Computed values

RPBE ΔSCF on r2SCAN+rVV10 geometries run on Ru(0001) surface with a monolayer of hydrogen adsorbed at fcc hollow sites, surface Ru atom (bonded to 2 H and 9 Ru, and to O of the adsorbate; level with the adsorbate-free surface's top heavy atom; one of 2 alike) beside reacted Co(CO)3(NO) (turned into C3HCoNO4 (with H from the slab, on H and Ru)), surface coverage 0.99 nm⁻² (remark: its lab check passed, but had no case like this; other products may be lower) finished: ruthenium 3d5/2 electron binding energy below the Fermi level after calibration against a single experimental peak = 279.95 eV, Ru 3d5/2 chemical shift referenced to the substrate's own Ru 3d5/2 line = -0.04 eV